Within DFT-r2SCAN, PbSnS2 (R-3m) is found to have a magnetic moment of 0.00 μ_B/atom.

CsReO4 (I41/a) was studied in DFT-r2SCAN, where its magnetic moment equals 0.00 μ_B/atom.

CuS2 (Pnnm) was studied in DFT-r2SCAN, where its magnetic moment equals 0.00 μ_B/atom.

Within DFT-r2SCAN, SrCa2O2(O2) (I4/mmm) is found to have a magnetic moment of 0.00 μ_B/atom.

Na5LiB2P4 (P21) was studied in r²SCAN+rVV10, where its magnetic moment equals 0.00 μ_B/atom.

Within r²SCAN+rVV10, BaZnI (P-3m1) is found to have a magnetic moment of 0.00 μ_B/atom.

Rb2PtTe2 (Immm) was studied in r²SCAN+rVV10, where its magnetic moment equals 0.00 μ_B/atom.

beta-TaON (P21/c) was studied in r²SCAN+D4, where its magnetic moment equals 0.00 μ_B/atom.

AuCu3-type ThSn3 (Pm-3m) was studied in DFT-r2SCAN, where its magnetic moment equals 0.00 μ_B/atom.

Within DFT-r2SCAN, BaZnPF (P4/nmm) is found to have a magnetic moment of 0.00 μ_B/atom.

Within DFT-r2SCAN, LaBe2N2 (I4/mcm) is found to have a magnetic moment of 0.00 μ_B/atom.

Nb6CO2 (P-31m) was studied in DFT-r2SCAN, where its magnetic moment equals 0.00 μ_B/atom.

Within DFT-r2SCAN, Sc6CrO12 (R-3) is found to have a magnetic moment of 0.00 μ_B/atom.

CaLu2C6 (C2/m) was studied in DFT-r2SCAN, where its magnetic moment equals 0.00 μ_B/atom.

Within r²SCAN+rVV10, LiY2RuI2 (P-3m1) is found to have a magnetic moment of 0.00 μ_B/atom.

NdPtAsO (P4/nmm) was studied in r²SCAN+rVV10 (remark: 4f moments left out), where its magnetic moment equals 0.00 μ_B/atom.

Within optB86b-vdW, Ba2BrF2 (P4/nmm) is found to have a magnetic moment of 0.00 μ_B/atom.

Within vdW-DF3-opt2, 3R-ZrCl2 (R3m) is found to have a magnetic moment of 0.00 μ_B/atom.

NaCa4(BO3)3 (C2) was studied in DFT-r2SCAN, where its magnetic moment equals 0.00 μ_B/atom.

Sr3Au2O6 (Amm2) was studied in DFT-r2SCAN, where its magnetic moment equals 0.00 μ_B/atom.

Within optB86b-vdW, HgCl2 (Pnma) is found to have a magnetic moment of 0.00 μ_B/atom.

CaHgB4O8 (P-1) was studied in DFT-r2SCAN, where its magnetic moment equals 0.00 μ_B/atom.

AcPbBi2 (P4/mmm) was studied in r²SCAN+rVV10, where its magnetic moment equals 0.00 μ_B/atom.

Within DFT-r2SCAN, ZnBeS2 (I-42d) is found to have a magnetic moment of 0.00 μ_B/atom.

Within DFT-r2SCAN, HfTi2Sb (P42/mmc) (remark: the magnetic order is undecided) is found to have a magnetic moment of 0.57 μ_B/atom.

Within DFT-r2SCAN, Rb2KMoO3F3 (R3) is found to have a magnetic moment of 0.00 μ_B/atom.

K2PdAs (Cmcm) was studied in DFT-PBEsol, where its magnetic moment equals 0.10 μ_B/atom.

Within r²SCAN+rVV10, Ba(SH)(SeH) (P-1) is found to have a magnetic moment of 0.00 μ_B/atom.

Within DFT-r2SCAN, HoHg (Pm-3m) (remark: 4f moments left out) is found to have a magnetic moment of 0.00 μ_B/atom.

Within DFT-r2SCAN, LiSrSnGe (Cmcm) is found to have a magnetic moment of 0.00 μ_B/atom.

Within r²SCAN+rVV10, TlGa2AsSe6 (P1) is found to have a magnetic moment of 0.00 μ_B/atom.

NaCl-type RbI was studied in r²SCAN+rVV10, where its magnetic moment equals 0.00 μ_B/atom.